Computed values

At the r²SCAN level, FrLiBeF4 (P21/c, no. 14) shows a mean Bader basin volume V_Bader of Fr of 39.9 Å³, a mean Bader basin volume V_Bader of Li of 2.9 Å³, a mean Bader basin volume V_Bader of Be of 1.3 Å³ and a mean Bader basin volume V_Bader of F of 16.4 Å³. According to r²SCAN, Pd2InGe (P21/m) has an unscreened plasma frequency of 6.09 eV, a root mean square (RMS) electron velocity on the Fermi surface of 8.06 ×10⁵ m/s, a figure of merit ρ0λ of 11.7 ×10⁻¹⁶ Ω m², an ωp,min of 4.91 eV, a largest intraband plasma frequency of 7.42 eV and a best-axis ρλ of 8.08 ×10⁻¹⁶ Ω m². At the HSE level, NiAl2O4 (Imma, no. 74) shows a max abs(m) in Ni atomic spheres of 1.68 μB. According to r2SCAN+U+rVV10 shifted to the HSE06 gap, CrHP2O7·7H2O (P-1) has a threshold energy for direct absorption of 1 per micrometer of 5.80 eV, a calculated offset of the absorption onset above the band gap of 0.09 eV, a threshold energy for direct absorption of 10 per micrometer of 7.17 eV, a direct absorption coefficient at 589 nm of 0.00 per μm and a maximum theoretical PV efficiency for a 0.5-micrometer-thick absorber (direct absorption only) of 0.0 %. At the r2SCAN+rVV10 level, TlEuBr3 (Cmcm) shows a Tl-site Vzz of 4.09 ×10²¹ V/m², an electric field gradient asymmetry η at the thallium nucleus of 0.32, a Eu-site Vzz of 3.48 ×10²¹ V/m², an electric field gradient asymmetry η at the europium nucleus of 0.02, a modulus of the europium nuclear quadrupole coupling e²Qq/h of 76.1 MHz and a highest ν_NQR(Eu) of 22.8 MHz. At the r2SCAN+rVV10 level, Sr2PuBr6 (C2/m) shows a hole eff. mass (b direction) of 1.8 m₀. According to r²SCAN, Nb2Cr3B4 (P21/c, no. 14) has a 44 component of the elastic stiffness tensor in Voigt notation of 216 GPa, a 55 component of the elastic stiffness tensor in Voigt notation of 216 GPa, a 66 component of the elastic stiffness tensor in Voigt notation of 249 GPa, a 15 component of the elastic stiffness tensor in Voigt notation of -9.2 GPa, a 25 component of the elastic stiffness tensor in Voigt notation of 9.3 GPa and a 35 component of the elastic stiffness tensor in Voigt notation of -14.1 GPa. At the r²SCAN level, Ba3PdGa3 (Cmcm, no. 63) shows a L* of 75, a CIE 1976 a* coordinate of -2, a CIE b* of 2 and a chroma in the CIE L*a*b* colour space of 3. According to r²SCAN, CeIr5 (P6/mmm, no. 191) has a bulk modulus K of 253 GPa. At the r2SCAN+rVV10 level, C4H5LiO2 (C2/c, no. 15) shows an elastic shear modulus of 9.7 GPa, a tensile modulus of 24.4 GPa, a lateral contraction ratio ν of 0.26, a density of 1.40 g/cm3, a modulus of hydrostatic compression of 15.5 GPa and a universal anisotropy of 1.7. At the r2SCAN+rVV10 level, Sn3SeS3 (Cmcm, no. 63) shows a R(450 nm) of 45 %, a R(550 nm) of 42 %, a R(633 nm) of 36 % and a R(650 nm) of 35 %. At the r²SCAN level, Y4Ru3Rh (P4/mmm, no. 123) shows an imaginary dielectric function ε2 (interband only) at 0.5 eV of 35, an imaginary dielectric function ε2 (interband only) at 0.75 eV of 19, an imaginary dielectric function ε2 (interband only) at 1 eV of 12, an imaginary dielectric function ε2 (interband only) at 1.25 eV of 10, an imaginary dielectric function ε2 (interband only) at 1.5 eV of 10 and an imaginary dielectric function ε2 (interband only) at 2 eV of 11. At the r²SCAN level, Mg2Pd2Si3 (C2/m) shows an elastic shear modulus of 44.3 GPa, a tensile modulus of 118 GPa, a lateral contraction ratio ν of 0.33, a density of 5.17 g/cm3, a modulus of hydrostatic compression of 116 GPa and a universal anisotropy of 1.0. At the r²SCAN level, AuSi2As4 (I-42m, no. 121) shows a ħω_p (intraband, unscreened) of 3.33 eV, a smallest principal Drude plasma energy ħω_p of 2.06 eV, a lowest plasmon energy of 17.22 eV, a solar absorptance αs (opaque) of 57 %, a VLT (10 nm film) of 33 % and an energy width ΔE of the hyperbolic window of 0.00 eV. At the r²SCAN level, Ni2RhZn6 (P-3m1, no. 164) shows an unscreened plasma frequency of 5.29 eV, a root mean square (RMS) electron velocity on the Fermi surface of 5.18 ×10⁵ m/s, a figure of merit ρ0λ of 10.6 ×10⁻¹⁶ Ω m², an ωp,min of 4.40 eV, a largest intraband plasma frequency of 5.68 eV and a best-axis ρλ of 9.34 ×10⁻¹⁶ Ω m². According to r2SCAN+rVV10, CsSrCuI4 (P21/m) has a calculated VBM–CBM gap of 3.14 eV. At the r2SCAN shifted to the HSE06 gap level, ordered Rb0.5K0.5MgH3 (P4/mmm, no. 123) shows a n∞ of 1.80, a high-frequency dielectric constant of 3.24, a real part of the complex refractive index at 589 nm of 1.84, a long-wavelength refractive-index anisotropy of 0.000, a birefringence at 589 nm of 0.000 and an Abbe number Vd of 25. At the r2SCAN shifted to the HSE06 gap level, BaCd(SeO3)2 (Pnma, no. 62) shows a refractive index along the a axis at 589 nm of 1.89, a refractive index nb at 589 nm of 1.92 and a real part of the refractive index for E ∥ c at 589 nm of 1.87. According to r2SCAN+U, Sr7CaMnTi7O24 (R3m, no. 160) has a rate of change of the band gap with pressure of 35.5 meV/GPa, a calculated band gap volume deformation potential of -6.39 eV, a d(log moment)/d(log volume) of 0.44 and a modulus of hydrostatic compression of 180 GPa. According to r²SCAN, Sc4IrZnGa2 (R-3m) has a ħω_p (intraband, unscreened) of 3.31 eV, a smallest principal Drude plasma energy ħω_p of 3.20 eV, a lowest plasmon energy of 13.76 eV, a solar absorptance αs (opaque) of 46 %, a VLT (10 nm film) of 26 % and an energy width ΔE of the hyperbolic window of 0.00 eV. According to r²SCAN, Ba2CuZnO2Se2 (P3m1, no. 156) has an O 2p orbital occupancy per atom of 5.4, a normalized first moment of the occupied O 2p projected density of states about EF of -2.06 eV, a Se 4p orbital occupancy per atom of 5.1 and a normalized first moment of the occupied Se 4p projected density of states about EF of -2.34 eV. At the r²SCAN level, YTi2 (Cmcm, no. 63) shows an average QTAIM charge of Y of 1.16 e and an average QTAIM charge of Ti of -0.58 e. According to r2SCAN+rVV10, Ba4IrAu (C2/c, no. 15) has a local magnetic moment on Ir of 0.03 μB. According to r²SCAN, Sr2InRuO6 (C2/m, no. 12) has a Sr-site Vzz of -4.12 ×10²¹ V/m², an electric field gradient asymmetry η at the strontium nucleus of 0.54, a modulus of the strontium nuclear quadrupole coupling e²Qq/h of 30.4 MHz, a highest ν_NQR(Sr) of 4.94 MHz, an In-site Vzz of 1.15 ×10²¹ V/m² and an electric field gradient asymmetry η at the indium nucleus of 0.63. At the r²SCAN level, ordered RuAs1.5P0.5 (Pm, no. 6) shows a calculated VBM–CBM gap of 0.47 eV. At the r²SCAN level, CaAu3Ga4 (P4/mmm, no. 123) shows a N_3d(EF) of Ca in states/(eV·Ca atom) of 0.29, a N_5d(EF) of Au in states/(eV·Au atom) of 0.085, a N_4s(EF) of Ga in states/(eV·Ga atom) of 0.076 and a N_4p(EF) of Ga in states/(eV·Ga atom) of 0.35. At the r²SCAN level, Sr6Ge2N (P21/c, no. 14) shows an electron population outside the atomic regions per formula unit of 0.47. According to r2SCAN+U shifted to the HSE06 gap, LaTiSiO5 (C2/c, no. 15) has a n∞ of 1.92, a high-frequency dielectric constant of 3.69, a real part of the complex refractive index at 589 nm of 1.96, a long-wavelength refractive-index anisotropy of 0.076, a birefringence at 589 nm of 0.078 and an Abbe number Vd of 34. According to r2SCAN+rVV10, CsRb2VSe4 (I-42m) has a modulus of the rubidium nuclear quadrupole coupling e²Qq/h of 23.8 MHz, a highest ν_NQR(Rb) of 12.0 MHz, a V-site Vzz of -0.131 ×10²¹ V/m², an electric field gradient asymmetry η at the vanadium nucleus of 0.00, a modulus of the vanadium nuclear quadrupole coupling e²Qq/h of 0.164 MHz and a highest ν_NQR(V) of 0.035 MHz. According to r2SCAN+rVV10, CaLa4As5 (Immm, no. 71) has a Ca-site Vzz of -0.29 ×10²¹ V/m², an electric field gradient asymmetry η at the calcium nucleus of 0.86, a modulus of the calcium nuclear quadrupole coupling e²Qq/h of 0.287 MHz and a highest ν_NQR(Ca) of 0.057 MHz. According to r2SCAN+U, Pb2NiPdO6 (R3) has an E(VB) − E(VB−1) in the spin channel of the valence-band maximum of 0.01 eV. According to r2SCAN+rVV10, Ba3MgUS6 (R-3c, no. 167) has a μ_0M_s of 0.081 T.